DFT results

Formula & Space group & Method & Result \\
\hline
La4O4S3 & Amm2 & r²SCAN & electronic band gap at the r2SCAN level without SOC 2.67 eV \\
KPbScBr6 & P-31c & r2SCAN+rVV10 & mh* (ab plane) 4.1 m₀; hole effective mass along [001] 6.8 m₀ \\
CsCoRhF6 & Imma & HSE06 & calculated band gap 2.63 eV \\
AgNpCl6 & R-3 & r2SCAN+rVV10 & heat of formation -1.58 eV/atom \\